HfMgAs$_{2}$ (C2/m) was studied in MS-B86bl, where its V/N equals 20.6 A^3/atom.
Within PBEsol, Ni$_{6}$Zr$_{2}$HfSc$_{3}$ (C2/m) is found to have a V/N of 15.5 A^3/atom.
Within SevenNet-l3i5 (machine-learned potential), Ca$_{2}$SrBaO$_{8}$ (C2/m) (remark: doubtful: it relaxed to a cell whose proportions differ from the given one's by over 8%) is found to have a compression modulus of 70 GPa.
AlMg$_{2}$AgO$_{4}$ (I$\bar{4}$2m) was studied in PET-OMat-S (machine-learned potential) (remark: without LO-TO splitting), where its highest-frequency Γ mode without LO–TO splitting equals 708 1/cm.
Within r2SCAN, GaAl4N2As3 (R3m) (-0.75% biaxial strain in the (0001) plane) (remark: without LO-TO splitting) is found to have a highest-frequency Γ mode without LO–TO splitting of 711 1/cm.
face-centered cubic Ag (+2% axial strain along [110] at fixed cross-section) was studied in r2SCAN, where its electron-phonon resistivity at 300 K equals 2.0 micro-ohm cm. In experiments on unstrained Ag (Fm-3m), the resistivity is 1.59 μΩ cm (DC).
Within HSE12, NiLa$_{2}$O$_{2}$ (I4/mmm) (lattice fixed to that of La$_{2}$NiN$_{2}$) is found to have a N(E) within ~0.2 eV of E$_{F}$ of 0.318 states/eV per atom.
WSe$_{3}$ (Pbcm) was studied in r2SCAN, where its V/N equals 41.8 A^3/atom.
Within HSE06+D3(BJ), AlScSb$_{2}$S$_{6}$ (R3m) is found to have a calculated E$_{g}$^dir of 1.371 eV and a reciprocal of the direction-averaged inverse hole effective mass of 0.669 mₑ.
CrV$_{3}$Zr$_{4}$Ge$_{4}$ (C2/m) (pressurized to 10 GPa) was studied in r²SCAN+rVV10, where its N(E) within ~0.4 eV of E$_{F}$ equals 0.434 states/eV per atom.
Within MACE-MPA-0 (machine-learned potential), In$_{2}$Se (P$\bar{3}$m1) (-0.5% biaxial strain parallel to (11$\bar{2}$0)) (remark: without LO-TO splitting) is found to have a highest-frequency Γ mode without LO–TO splitting of 101 1/cm.
AlScPAs (R3m) (+0.5% biaxial strain parallel to (11$\bar{2}$0)) was studied in PBEsol, where its wavenumber of the lowest-lying optical phonon at the Brillouin zone centre (negative if imaginary) equals 20.51 1/cm, its ε$_{∞}$ (isotropic average) equals 9.382 and its long-wavelength refractive index n$_{∞}$ averaged over polarisation directions equals 3.063.